Within r2SCAN+rVV10, the reaction MoO2Cl2 → MoO2Cl* + Cl* on Ru(0001), with a full layer of H in fcc hollows (1.01 nm² cell) is found to have a QTAIM charge of the reacting Ru atom at the transition state of 0.30 e, a QTAIM charge of the reacting Mo atom at the transition state of 2.26 e and a QTAIM charge of the reacting Cl atom at the transition state of -0.48 e.